monoclinic Br7 Cs2 Fe2 [Cm]; r2SCAN+U+rVV10; conduction-band effective mass 12.00 m_e
monoclinic Ca1 Fe2 O8 P2 [C2/c]; r2SCAN+U; conduction-band effective mass 10.00 m_e
monoclinic Ba6 O15 Pd5 [C2]; r2SCAN; conduction-band effective mass 4.20 m_e
monoclinic C₁₀H₂₀O₂ [P2₁]; r2SCAN+rVV10; conduction-band effective mass 3.70 m_e
orthorhombic S1 Sb2 Sr4 [Cmce]; r2SCAN+rVV10; conduction-band effective mass 0.41 m_e
InCr(BF4)F2 [P1]; r2SCAN+U; conduction-band effective mass 2.80 m_e
tetragonal Ba8 H1 P5 [I4̄]; r2SCAN+rVV10; conduction-band effective mass 1.50 m_e
orthorhombic B3 Br3 H3 N3 [Pnma]; r2SCAN+rVV10; conduction-band effective mass 1.60 m_e
CsGeB3O7 [Pna21]; r2SCAN; conduction-band effective mass 0.59 m_e
FrZn4P3 [P4/mmm]; r2SCAN; conduction-band effective mass 0.25 m_e
monoclinic Cl2 F2 Fe1 Tl2 [C2/m]; r2SCAN+U+rVV10; conduction-band effective mass 0.42 m_e
monoclinic C₁₂H₂₂O₂ [P2₁]; r2SCAN+rVV10; conduction-band effective mass 3.10 m_e